DFT results

We ran ωB97M-V//PBE0-D3(BJ) on the gas-phase reaction NiI → Ni + I (remark: spin-orbit coupling is treated only roughly; a ground state's spin is unsure) and found that its BDE at 298 K is 265.1 kJ mol⁻¹, its Gibbs energy change on reaction at 298 K and 1 bar is 236 kJ mol⁻¹, its Gibbs energy change on reaction at 500 K and 1 bar is 216 kJ mol⁻¹ and its Gibbs energy change on reaction at 700 K and 1 bar is 196 kJ mol⁻¹.

We ran PBEsol + Landauer transport on Ni substituting for Si at the asymmetric 104° grain boundary (2 -3 5)/(-1 0 -1) in MnP-type NiSi (energetically preferred among the arrangements tried, N<sub>antisite</sub>/A = 6.33 nm⁻²) (remark: the same calculation in r2SCAN missed its lab check on pure metals' clean boundaries; includes any change in the boundary's own structure; may depend on the cell's size; may not be converged) and found that its solute-induced increase in specific grain boundary resistance is 0.76 fΩ m².

When As<sub>O</sub> in monoclinic HfO<sub>2</sub> (O site in a shell of 3 Hf, mean radius 2.08 Å, charge states +3 and +2 with net moments of 0 μB and 1 μB respectively, the +3 state being metastable) is calculated with DD-r2SCAN (remark: it has rearranged away from the named sites; one charge is never the lowest (negative U); the host also self-traps holes; such values missed their lab check), the 0 K emission peak width (FWHM) for capture of a VBM hole by the +2 charge state is 0.41 eV.

When CO2 adsorbed on β-Si3N4(0001) with 6.0 OH and 6.0 NH per nm² (coverage 0.67 per nm², intact) is calculated with rev-vdW-DF2//r2SCAN+rVV10 (remark: not checked against measurements; the surface is metastable, as it has a lower form), the E<sub>ads</sub> (negative for stable adsorption) is -0.23 eV.

We ran HSE06 on r2SCAN geometries on an In atom (bonded to 4 O; to 5 O without the defect; 2.44 Å from the defect) at an O vacancy holding two H (charge 0; as two H on metals; the missing O was bonded to 2 In and 1 Ga; nearest metals Ga at 1.8 Å, In at 2.3 Å, In at 2.4 Å, Ga at 3.2 Å and Ga at 3.4 Å) in underdense amorphous InGaZnO<sub>4</sub> of density 5.24 g/cm³ (remark: such values missed their lab check, which had only other elements; a learned potential made the glass) and found that its C_Q (e²qQ/h) of ¹¹⁵In is 342 MHz.

We ran ωB97M-V//ωB97X-D3(BJ) on gaseous GeF4(PMe3) (name: tetrafluoro(trimethylphosphine)germanium) and found that its phosphorus 3p content of the orbital vacated by vertical electron removal is 40 %, its fluorine 2p content of the orbital vacated by vertical electron removal is 29 %, its carbon 2p content of the orbital vacated by vertical electron removal is 9 %, its hydrogen 1s content of the orbital vacated by vertical electron removal is 8 %, its phosphorus 3s content of the orbital vacated by vertical electron removal is 5 % and its RMS radius of the orbital vacated by vertical ionization is 1.9 angstrom.

We ran r2SCAN+rVV10 on the reaction Si-N + NH3 → Si-NH2 + H-N of one molecule with one Si-N bond in hydrogenated amorphous silicon carbonitride (a-SiCN:H, 21 at.% H, Si<sub>46</sub>N<sub>32</sub>C<sub>26</sub>H<sub>28</sub> cell) (cleavage of one typical 1.86 Å bond between the attacked Si (bonded to 2 N, 2 C) and N (bonded to 3 Si, at 117° and 128° to the cleaved bond)) (remark: the glass is a bond-switching model; other bonds change too; this glass's gap and easiest reactions may be those of defects; counted from a lower form of the glass) and found that its ΔE<sub>ZPE</sub> (free gas + empty glass → pre-reactive complex) is 0.12 eV and its zero-point contribution to the energy of reaction (referenced to the isolated molecule and pristine glass) is 0.18 eV.

We ran B3LYP-D4/C-PCM on the aqueous cleavage of the Si-N bond of Si(NHSiH3)3-NH2 (a cluster model of silicon nitride) by two HF (3 further explicit waters, etchant at 1 mol/L, its parts already together, associative path) (remark: this method missed its lab check; ωB97M-V's Si-N barriers are far below those from measured etch rates) and found that its Gibbs energy change at 25 °C on going from the structure at the foot of the ωB97M-V barrier to the one at its top is 47.6 kJ mol⁻¹.